Computed values

Compound & Space group & System & Method & Remark & Formation enthalpy [eV] \\
\hline
Ca1 Ga4 Sr1 & F-43m & neutral V_Sr, 48-site supercell, all Δμ = 0 relative to the elemental phases & mBEEF & doubtful: it includes the strain energy of another functional's geometry & 1.21 \\
Co3Sn2S2 & R-3m & neutral Sn vacancy (6-fold site), 28-atom cell, from the pure elements & MACE-MPA-0 (machine-learned potential) & - & 1.74 \\
Si3 Y5 & I4/mcm & neutral V_Y (8-fold site), Y-rich case, periodic cell with 32 atoms & PET-OMat-S (machine-learned potential) & - & 1.74 \\
Y3Rh3In2 & P63/mcm & neutral Y vacancy, 32-atom cell, from the pure elements & SevenNet-0 (machine-learned potential) & - & 2.63 \\
Ge2 Hf1 O8 Si1 & Pm & neutral V_Si, 48-site supercell, all Δμ = 0 relative to the elemental phases & N12 & doubtful: it includes the strain energy of another functional's geometry & 13.36 \\
RuRhAl12 & Amm2 & neutral Al vacancy (next to 9 Al and 2 Ru), 28-atom cell, from the pure elements & r2SCAN & - & 0.99 \\
Hg3 S2 Se2 Zn1 & Pmm2 & neutral V_Zn, 32-site supercell, all Δμ = 0 relative to the elemental phases & MS0 & doubtful: it includes the strain energy of another functional's geometry & 2.90 \\
Ir1 Mo1 Si1 & Pnma & neutral Mo_Ir, 24-site supercell, all Δμ = 0 relative to the elemental phases & LDA & doubtful: it includes the strain energy of another functional's geometry & 1.36 \\
Al3 As1 P1 Sb1 & P3m1 & neutral V_P (site 2 of 2), 48-site supercell, all Δμ = 0 relative to the elemental phases & LDA & - & 3.80 \\
Au1 Mn1 O3 & P2_1/m & neutral V_O (next to 1 Au and 2 Mn), 30-site supercell, all Δμ = 0 relative to the elemental phases & PBEsol & not the ground state; doubtful: it relaxed to a cell whose proportions differ from the given one's by over 8% & 2.43 \\
K2 S4 Sr1 Th1 & P2/m & neutral V_K (site 1 of 2), 48-site supercell, all Δμ = 0 relative to the elemental phases & PBEsol & - & 3.51 \\
Au11 Cu1 Sr1 & P-1 & neutral V_Au (next to 9 Au and 1 Cu), 26-site supercell, all Δμ = 0 relative to the elemental phases & r2SCAN & - & 0.71 \\
Sc3InGa2N6 & Amm2 & neutral Sc vacancy (site 1 of 3), 24-atom cell, from the pure elements & LDA & doubtful: it includes the strain energy of another functional's geometry & 9.39 \\
LaCu3Ga4 & P4/mmm & neutral Ga-on-Cu antisite (8-fold site), 32-atom cell, from the pure elements & r²SCAN+rVV10+SOC & doubtful: it includes the strain energy of another functional's geometry & 0.42 \\
Al3 In5 Sb8 & Pm & neutral V_Sb (site 8 of 8), 32-site supercell, all Δμ = 0 relative to the elemental phases & PBEsol & - & 2.13 \\
GeBiSbTe4 & P2 & neutral Sb-on-Bi antisite (site 1 of 2), 28-atom cell, from the pure elements & PBEsol & - & 0.17 \\
Mg2 Nb2 O7 & P-1 & neutral V_O (site 5 of 7), 44-site supercell, all Δμ = 0 relative to the elemental phases & SevenNet-0 (machine-learned potential) & - & 5.49 \\
As1 Be1 P1 Sn1 & Cc & neutral V_As, 32-site supercell, all Δμ = 0 relative to the elemental phases & r2SCAN & - & 2.11 \\
C3 Hf2 Nb1 & P-3m1 & neutral V_C (next to 3 Hf and 3 Nb), 24-site supercell, all Δμ = 0 relative to the elemental phases & r2SCAN & - & 1.41 \\
Co2 Ni1 Ti1 & P4/mmm & neutral V_Ni, 32-site supercell, all Δμ = 0 relative to the elemental phases & r²SCAN+rVV10 & doubtful: it includes the strain energy of another functional's geometry & 2.19 \\
MnCr2TeO8 & Cmmm & neutral Te-on-Cr antisite, 24-atom cell, from the pure elements & PBEsol & not the ground state & 4.44 \\
Mg2WRh3 & P4/mmm & neutral W-on-Mg antisite, 24-atom cell, from the pure elements & PBEsol & - & 0.26 \\
Mg3 O4 V1 & Pm-3m & neutral vanadium-on-Mg antisite, 32-site supercell, all Δμ = 0 relative to the elemental phases & HSE06 & doubtful: it includes the strain energy of another functional's geometry & 0.66 \\
Mo1 W3 & I4/mmm & neutral V_W (site 3 of 3), W-rich case, periodic cell with 32 atoms & r2SCAN & - & 3.77 \\
Bi2 Cd1 Ra2 & Ibam & neutral V_Bi, 30-site supercell, all Δμ = 0 relative to the elemental phases & HSE06 & doubtful: it includes the strain energy of another functional's geometry & 2.37 \\
Hg3 Se2 Te2 Zn1 & Pm & neutral V_Hg (site 2 of 3), 32-site supercell, all Δμ = 0 relative to the elemental phases & SevenNet-l3i5 (machine-learned potential) & - & 0.39 \\
Ba2LaFe3O9 & P-3m1 & neutral Fe vacancy (site 1 of 2), 45-atom cell, from the pure elements & PBEsol & - & 3.03 \\
MgZnSnO4 & Imma & neutral O vacancy (next to 1 Mg, 2 Sn and 1 Zn), 28-atom cell, from the pure elements & PBEsol & - & 4.55 \\
Al12 Mo1 & Im-3 & neutral Al_Mo, Mo-rich case, periodic cell with 52 atoms & SCAN+rVV10 & doubtful: it includes the strain energy of another functional's geometry & 2.34 \\
Ge1 Si3 & P3m1 & neutral V_Ge (site 2 of 2), Ge-rich case, periodic cell with 32 atoms & PBEsol & - & 3.12 \\
C3 Mo1 Y3 & Cmcm & neutral V_Mo, 28-site supercell, all Δμ = 0 relative to the elemental phases & PBEsol & - & 5.40 \\
As3 Ge3 Sc10 & P-62m & neutral Ge_As, 32-site supercell, all Δμ = 0 relative to the elemental phases & vdW-DF2 & doubtful: it includes the strain energy of another functional's geometry & 0.64 \\